harmonic transition-state theory on optB88-vdW//rev-vdW-DF2 gives SiH2OC(CH3)(CHC(CH3)(O))* → acac* + SiH2* on Mo(321) (acac: acetylacetonate) (remark: the same calculation in rev-vdW-DF2 missed its lab check on barriers) a lg(k_fwd/s⁻¹) at 200 °C of 8.0, a lg(k_fwd/s⁻¹) at 300 °C of 9.0, a lg(k_fwd/s⁻¹) at 400 °C of 9.7 and a log10 of the backward rate constant in site⁻¹ s⁻¹ at 300 °C and unit coverages of 2.7.
harmonic transition-state theory on RPBE//rev-vdW-DF2 gives the elementary step NH3* + O* → NH2* + OH* on Ru(10-11) a log10(k_f/s⁻¹) at 200 °C, per site at unit coverages of 2.2, a log10(k_f/s⁻¹) at 300 °C, per site at unit coverages of 3.8, a log10(k_f/s⁻¹) at 400 °C, per site at unit coverages of 5.0 and a log10 of the backward rate constant in site⁻¹ s⁻¹ at 300 °C and unit coverages of 7.5.